Calculated properties

At the r2SCAN+rVV10 level, Rb$_{2}$Ra$_{2}$O$_{3}$ in #12 shows a heat of formation of -1.94 eV/atom.